Simulation summary

Crystal & Symmetry & Method & DD-r2SCANH minimum direct gap minus fundamental gap [eV] \\
\hline
BeGa2Se4 & I-42m & DD-r²SCANH with spin-orbit coupling & 0.00 \\
Ba$_{2}$Ca$_{3}$N$_{6}$Si$_{2}$ & No. 15 & DD-r²SCANH with spin-orbit coupling & 0.27 \\
GaS$_{2}$ & No. 2 & DD-r²SCANH with spin-orbit coupling & 0.04 \\
Cs$_{2}$PdTe$_{2}$ & No. 59 & DD-r²SCANH with spin-orbit coupling & 0.82 \\
Ca2BN2H & P4/nmm & DD-r²SCANH & 0.00 \\
Be$_{4}$Se$_{5}$Zn & No. 82 & DD-r²SCANH with spin-orbit coupling & 0.63 \\
Cd4ZnTe5 & R3m & DD-r²SCANH with spin-orbit coupling & 0.00 \\
As$_{3}$CuGa$_{4}$S$_{2}$ & No. 119 & DD-r²SCANH with spin-orbit coupling & 0.00 \\